Calculations on Pb2YSbO6 in Fm-3m with r2SCAN yield a net moment of 0.00 μB/atom.